Computed values

With r2SCAN+rVV10, we obtain for tetragonal Al8Fe4La (I4/mmm) (biaxial ε∥ = -1.5%, (001) plane) (remark: doubtful) a volume of 14.7 Å3/atom. Calculations on trigonal Li8Mn3Hf (P3m1) with MACE-MPA-0 (machine-learned potential) (remark: not the ground state) yield a Voigt–Reuss–Hill shear modulus of 12.42 GPa, an E_VRH of 33.83 GPa, an elastic stiffness c11 of 61.90 GPa, an elastic stiffness c12 of 34.19 GPa, an elastic stiffness c13 of 26.83 GPa and an elastic stiffness c33 of 67.04 GPa. With HSE03, we obtain for trigonal Co6CAs2 (P-31m) (pressurized to 10 GPa) a net magnetic moment μ of 1.07 μB per atom. Calculations on rhombohedral Sn2HfSe3S3 (R3) with r2SCAN+D3(BJ) yield a lattice parameter a of 6.477 Å, a unit-cell edge length c of 18.35 Å, a volumetric mass density of 5.596 g/cm³ and an average nearest-neighbor distance ⟨dNN⟩ of 2.582 Å. Calculations on orthorhombic Sb2GaPAs2 (Imm2) with r2SCAN (remark: doubtful: it relaxed to a cell whose proportions differ from the given one's by over 8%) yield a minimum optical phonon frequency ω_min at the Γ point (imaginary modes negative) of 55.92 1/cm. Calculations on trigonal Mo2Ta2CN3 (P3m1) (ε_[0001] = +1%, uniaxial) with r2SCAN yield a near-Fermi-level density of states (DOS, window half-width ≈ 0.2 eV) of 0.314 states/eV per atom, an E_strain of 2.214 meV per atom and a stress along the uniaxial loading direction (positive for tension) of 6.915 GPa. With SCAN, we obtain for tetragonal AlCuS2 (P4_2/m) a conduction-band effective mass of 0.58 mₑ. In experiments on AlCuS2 (I-42d), the electron mass is 0.12 m_e (single crystal, exciton reflectivity analysis). Calculations on monoclinic Zn2SSe (Cm) (ε_[100] = -1%, uniaxial) with LDA yield a conduction-band effective mass of 0.13 mₑ.